First-principles data

Crystal, Case, Functional, Remark, Result
amorphous SiO2 surface with an OH density of 4.1 nm⁻², "reaction [C2H3O2]* + Hf(NEtMe)4 → NEtMe* + [C2H3O2]Hf(NEtMe)3 (Hf(NEtMe)4 = tetrakis(ethylmethylamido)hafnium) at a full inhibitor layer of acetic acid (bound by AcOH + OH* → C2H3O2* + H2O; 3.4 per nm²), 1.45 nm² supercell", ωB97M-V//r2SCAN+rVV10, not checked against measurements; an unconfirmed saddle; one patch of a glass that a learned potential made; the slab has a lower form, energy of the transition state with respect to the separated reactants -0.51 eV; E_a from the adsorbed state 0.57 eV
a-Si3N4 surface bearing 4.3 NH2 groups and 4.3 NH groups per nm², "reaction Mo(CO)6 → Mo(CO)5* + CO at a full inhibitor layer of benzotriazole (bound by benzotriazole + NH2* → C6H4N3* + NH3; 3.4 per nm²), 1.16 nm² supercell", ωB97M-V//r2SCAN+rVV10, "not checked against measurements; a higher saddle may lie on the way; from a constrained structure, not a true saddle; its edge-sharing tetrahedra may be unusually reactive; one patch of a glass that a learned potential made; the constraint may raise the top; the slab has a lower form", "energy of the transition state with respect to the separated reactants 2.39 eV; E_a from the adsorbed state 3.10 eV; shift of the transition-state energy by the inhibitor, inhibited less uninhibited surface, each at its best site 1.83 eV"
methyl-terminated OSG (SiCOH) with Me/Si ≈ 0.67 (Si27C18O45H54 cell), "reaction Si-O + H2S → Si-SH + H-O of one molecule with one Si-O bond, one typical bond, r = 1.63 Å, θ(Si–O–Si) = 148°, nearest neighbors of attacked Si: 3 O and 1 C, of leaving O: 2 Si", r2SCAN+rVV10, "barely checked against measurements; the glass is a bond-switching model; probably about 0.2 eV too low, to judge by coupled cluster on molecules", TS energy (relative to the isolated molecule and bare glass) 1.99 eV; activation energy E_a from the lowest-energy pre-reaction state at the bond 2.02 eV
pristine Mo(110), "reaction Ru(EtCp)2 → Ru(EtCp)* + EtCp* (Ru(EtCp)2 = bis(ethylcyclopentadienyl)ruthenium) at a full inhibitor layer of butylphosphonic acid (bound by BuPO3H2 → PC4H10O3* + ½ H2; 5.9 per nm²), less one molecule per cell,, 1.54 nm² supercell", rev-vdW-DF2//r2SCAN+rVV10, "not checked against measurements; a surface atom is drawn up, over an unknown barrier; from a constrained structure, not a true saddle; its electronic state is in doubt; the reference layer relaxed to a lower form", "energy of the transition state with respect to the separated reactants 8.53 eV; E_a from the adsorbed state 9.09 eV; shift of the transition-state energy by the inhibitor, inhibited less uninhibited surface, each at its best site 10.69 eV"
bare Cu(111), "reaction Ru(EtCp)2 → Ru(EtCp)* + EtCp* (Ru(EtCp)2 = bis(ethylcyclopentadienyl)ruthenium) at a full inhibitor layer of 1,3-dimethylimidazol-2-ylidene (bound by IMe → C5H7N2* + ½ H2; 3.4 per nm²), 1.48 nm² cell", optB88-vdW//r2SCAN+rVV10, "not checked against measurements; a surface atom is drawn up, over an unknown barrier; from a constrained structure, not a true saddle", "energy of the transition state with respect to the separated reactants 2.86 eV; E_a from the adsorbed state 3.72 eV; shift of the transition-state energy by the inhibitor, inhibited less uninhibited surface, each at its best site 3.09 eV"
"Cu2O(100) with a bridging OH density of 5.6 nm⁻², as a model of the native oxide on Cu", "reaction Zr(NMe2)4 → Zr(NMe2)3* + NMe2* (with further changes of bonds; Zr(NMe2)4 = tetrakis(dimethylamido)zirconium), 1.43 nm² supercell", HSE06-D3(BJ)//r2SCAN+rVV10, r2SCAN+rVV10 missed its lab check on barriers; crowded by its periodic images; the saddle may be that of another motion, energy of the transition state with respect to the separated reactants -0.92 eV
bare W(110), "reaction Si2Cl6 → Si(SiCl3)Cl2* + Cl* at a full inhibitor layer of butanethiol (bound by BuSH → C4H9* + S* + ½ H2; 2.7 per nm²), 1.48 nm² cell", rev-vdW-DF2//r2SCAN+rVV10, "not checked against measurements; from a constrained structure, not a true saddle; the true top may be higher", "energy of the transition state with respect to the separated reactants -0.06 eV; E_a from the adsorbed state 0.55 eV; shift of the transition-state energy by the inhibitor, inhibited less uninhibited surface, each at its best site 0.51 eV"
clean TiN (100) facet, "reaction WF6 → WF5* + F* at a full inhibitor layer of aniline (bound by aniline → C6H6N* + ½ H2; 4.5 per nm²), less one molecule per cell,, 1.78 nm² supercell", r2SCAN+rVV10, not checked against measurements; the top may be a constrained point on the way into the layer, "energy of the transition state with respect to the separated reactants -0.53 eV; shift of the transition-state energy by the inhibitor, inhibited less uninhibited surface, each at its best site 2.59 eV"
"hydroxylated monoclinic ZrO2(-111), with 4.5 bridging OH per nm²", "reaction O-H* + HfCl4 → O-HfCl3* + HCl at a full inhibitor layer of aniline (bound by aniline + OH* → C6H6N* + H2O; 2.3 per nm²), 1.33 nm² cell", optB88-vdW//r2SCAN+rVV10, not checked against measurements; an unconfirmed saddle, "energy of the transition state with respect to the separated reactants -1.64 eV; shift of the transition-state energy by the inhibitor, inhibited less uninhibited surface, each at its best site 0.47 eV"
amorphous TiO2 surface with an OH density of 4.1 nm⁻², "reaction O-H* + Ru(acac)3 → O-Ru(acac)2* + Hacac (Ru(acac)3 = tris(acetylacetonato)ruthenium), 1.46 nm² supercell", optB88-vdW//r2SCAN+rVV10, r2SCAN+rVV10 missed its lab check on barriers; one patch of a glass that a learned potential made; the saddle covers only part of the step, energy of the transition state with respect to the separated reactants -0.47 eV
amorphous HfO2 surface with an OH density of 6.7 nm⁻², "reaction [C2H5O]* + HfI4 → I* + [C2H5O]HfI3 at a full inhibitor layer of ethanol (bound by EtOH + OH* → C2H5O* + H2O; 5.9 per nm²), 1.19 nm² supercell", optB88-vdW//r2SCAN+rVV10, "not checked against measurements; from a constrained structure, not a true saddle; one patch of a glass that a learned potential made; the products lie above the transition state", energy of the transition state with respect to the separated reactants -0.21 eV
amorphous WO3 with 4.1 OH per nm² (a model of tungsten's native oxide), "reaction [C4H9S]* + MoCl5 → Cl* + [C4H9S]MoCl4 at a full inhibitor layer of butanethiol (bound by BuSH + OH* → C4H9S* + H2O; 4.1 per nm²), less one molecule per cell,, 1.46 nm² cell", HSE06-D3(BJ)//r2SCAN+rVV10, "not checked against measurements; from a constrained structure, not a true saddle; one patch of a glass that a learned potential made", energy of the transition state with respect to the separated reactants -0.35 eV; E_a from the adsorbed state 1.18 eV
(2×1)-reconstructed Si(100) with each dimer capped by one OH and one H (OH groups all on the same side of the row), "reaction O-H* + Ru(EtCp)2 → O-Ru(EtCp)* + EtCpH (Ru(EtCp)2 = bis(ethylcyclopentadienyl)ruthenium) at a full inhibitor layer of (dimethylamino)trimethylsilane (bound by SiMe3(NMe2) + H* → SiC3H9* + C2H7N; 3.4 per nm²), less one molecule per cell,, 1.18 nm² supercell", rev-vdW-DF2//r2SCAN+rVV10, not checked against measurements; a higher saddle may lie on the way; a spectator ligand has slipped on or left its metal; an unconfirmed saddle, energy of the transition state with respect to the separated reactants 2.85 eV; E_a from the adsorbed state 3.73 eV
pristine Ru(0001), "reaction HfI4 → HfI3* + I* at a full inhibitor layer of ethanol (bound by EtOH → C2H5O* + ½ H2; 5.7 per nm²), 1.57 nm² supercell", rev-vdW-DF2//r2SCAN+rVV10, "not checked against measurements; from a constrained structure, not a true saddle; includes a rearrangement of the surface; other bonds change too; the inhibitors move aside, over an unknown barrier; the top may be a constrained point on the way into the layer", "energy of the transition state with respect to the separated reactants 0.73 eV; shift of the transition-state energy by the inhibitor, inhibited less uninhibited surface, each at its best site 5.67 eV"
amorphous InGaZnO4 with 6.9 OH per nm², "reaction HfCl4 → HfCl3* + Cl* at a full inhibitor layer of (dimethylamino)trimethylsilane (bound by SiMe3(NMe2) + H* → SiC3H9* + C2H7N; 3.4 per nm²), 1.16 nm² cell", r2SCAN+rVV10, "not checked against measurements; from a constrained structure, not a true saddle; one patch of a glass that a learned potential made; the slab has a lower form", "energy of the transition state with respect to the separated reactants 1.04 eV; E_a from the adsorbed state 1.42 eV; shift of the transition-state energy by the inhibitor, inhibited less uninhibited surface, each at its best site 2.88 eV"
hydrogenated amorphous SiCN with 21 atomic percent hydrogen (simulated as Si46N32C26H28), "reaction Si-C + NH3 → Si-NH2 + H-C of one molecule with one Si-C bond, for one 1.91 Å Si–C bond selected for low product energy, attacked Si coordinated by 2 N and 2 C, leaving C by 1 H and 3 Si, at 84°, 114° and 122° to the breaking bond", PBE0-D3(BJ) on r2SCAN+rVV10 geometries, "barely checked against measurements; the glass is a bond-switching model; this glass's gap and easiest reactions may be those of defects; probably about 0.2 eV too low, to judge by coupled cluster on molecules", TS energy (relative to the isolated molecule and bare glass) 1.16 eV; activation energy E_a from the lowest-energy pre-reaction state at the bond 0.78 eV
amorphous SiO2 with one OH group per six Si atoms (Si36O75H6 model), "reaction Si-O + H2 → Si-H + H-O of one molecule with one Si-O bond, site selected as typical, Si–O distance 1.61 Å, first shell of 4 O for the attacked Si and 2 Si for the leaving O, Si–O–Si = 157°", r2SCAN+rVV10, "barely checked against measurements; the glass is a bond-switching model; probably about 0.2 eV too low, to judge by coupled cluster on molecules", TS energy (relative to the isolated molecule and bare glass) 2.65 eV; activation energy E_a from the lowest-energy pre-reaction state at the bond 2.24 eV
"Co native oxide surface model: wurtzite CoO(0001), 5.7 OH/nm², all bridging", "reaction O-H* + Hf(OiPr)4 → O-Hf(OiPr)3* + iPrOH (Hf(OiPr)4 = tetraisopropoxohafnium), 1.40 nm² supercell", r2SCAN+rVV10, this method missed its lab check on barriers, energy of the transition state with respect to the separated reactants -2.53 eV
amorphous Al2O3 with 7.2 OH per nm², "reaction O-H* + AlMe3 → O-AlMe2* + CH4 (AlMe3 = trimethylaluminium) at a full inhibitor layer of (dimethylamino)trimethylsilane (bound by SiMe3(NMe2) + H* → SiC3H9* + C2H7N; 2.7 per nm²), less one molecule per cell,, 1.11 nm² cell", rev-vdW-DF2//r2SCAN+rVV10, not checked against measurements; one patch of a glass that a learned potential made; the slab has a lower form, "energy of the transition state with respect to the separated reactants -1.39 eV; E_a from the adsorbed state 0.18 eV; shift of the transition-state energy by the inhibitor, inhibited less uninhibited surface, each at its best site -0.08 eV; reaction energy from the separated reactants to the adsorbed products -3.40 eV; overall energy change of reaction from isolated reactants to isolated products -3.16 eV"
AlN(0001) surface terminated by NH2 on three quarters of the top Al and by NH3 on the remaining quarter, "reaction Mo(PhEt)2 → Mo(PhEt)* + PhEt (Mo(PhEt)2 = bis(ethylbenzene)molybdenum), 1.00 nm² supercell", r2SCAN+rVV10, "this method missed its lab check on barriers; a lower path may exist; a structure isn't fully relaxed; from a constrained structure, not a true saddle; the polar slab has an unscreened field", energy of the transition state with respect to the separated reactants 0.52 eV